MnNaKH6 [F-43m, cubic]
functional: HSE06
remark: doubtful: it includes the strain energy of another functional's geometry
mixing energy relative to K2MnH6 and Na2MnH6 in the Fm-3m structure: 16.34 meV/atom